4H-SiC (P63mc), Cl on C's site next to interstitial H, 4H polytype, charge +1, spin 1/2, on the quasi-cubic site of C, about C1 symmetry, nucleus: Cl with 4 Si at 2.21 to 2.51 Å, part of the defect, 2.51 Å from the atom with the most spin
functional: DD-PBE0 on HSE06 geometries
remark: the sign means little, as η is near 1
³⁵Cl NQCC: 15.7 MHz